Calculated properties

| crystal | case | theory | QTAIM charge of Cr [e] | Hirshfeld spin moment of Cr [Bohr magnetons] | N↑ − N↓ [Bohr magnetons] | closest Cr–W distance [Å] |
|---|---|---|---|---|---|---|
| lone chromium atom on a free-standing one-layer 1H-WSe2 membrane with one missing Se atom in the top face | adsorbed from above | r2SCAN+rVV10 | 0.66 | 4.02 | 4 | 2.71 |